DFT results

V2ZnC MAX phase was studied in DFT (r2SCAN), where its electron-phonon resistivity at 300 K equals 57 micro-ohm cm.
Within DFT-PBEsol, La3Si4 [Immm] is found to have a calculated density of 5.43 g/cc and a density of states at the Fermi energy of 0.79 per eV per atom.
MoOF4 [P21] was studied in r2SCAN+D4, where its net magnetization equals 0.0 Bohr magnetons per atom.
Within r2SCAN+rVV10, CaGe3Te4 [Pm-3m] is found to have a net magnetization of 0.0 Bohr magnetons per atom.
Within phonons alone in PBEsol, at 300 K, Y3GaBr3 [Pm-3m] is found to have an electron MFP at 300 K of 14.5 nm.
Within DFT (r2SCAN), SbSeBr [Pnma] is found to have a computed E_P at the smallest direct gap of 0.28 eV.
Within DFT (r2SCAN), NiAs-type NiBi [P63/mmc] is found to have a ΔH_f of 0.0 eV per atom. In experiments on NiBi (P63/mmc), the formation enthalpy is -7.7 kJ/mol (hexagonal, 298 K).
Within DFT (r2SCAN), Th2Si(P2O7)3 [P-3c1] is found to have a net magnetization of 0.0 Bohr magnetons per atom.
CaIn7Sn [Cm] was studied in DFT (r2SCAN), where its ΔH_f equals -0.2 eV per atom.
Li2PtH2 [Immm] (wavelength: 633, thickness: 10) was studied in DFT (r2SCAN), where its polarization-dependent reflectance difference (633 nm) equals 72 points.
Within r2SCAN+rVV10, Li4CdSb2 [Pmn21] is found to have an atomic volume of 20 A^3/atom.
KCdScTe3 [Cmcm] was studied in DFT-PBEsol, where its ΔH_f equals -0.9 eV per atom.
Within r2SCAN+rVV10, Pd2Te4Se3 [P3m1] is found to have an atomic volume of 24 A^3/atom.
Within DFT (r2SCAN), KMg(CO3)F [P-6] is found to have a maximum electromechanical coupling coefficient k_t² of 1.1 %, a piezoelectric charge coefficient d_33 along the direction of its maximum of 5.4 pC/N, an e_33,max of 0.22 C m⁻², a largest g_33 over all crystal orientations of 99.0 mV m/N, a d_h of 0.0 pC/N and a maximum shear-mode piezoelectric charge coefficient of 10.8 pC/N.
Lu3CSb [Pm-3m] was studied in DFT (r2SCAN), where its planar-surface α_s equals 50 %, its plasmonic figure of merit −ε′/ε″ at 633 nm equals 0.24, its reflectance (633 nm) equals 47 %, its polarization-dependent reflectance difference (633 nm) equals 0 points and its plasma frequency anisotropy ω_p,mid/ω_p,max along the principal axes equals 1.
Tl2CdSe4 [I-4] was studied in r2SCAN+rVV10, where its net magnetization equals 0.0 Bohr magnetons per atom.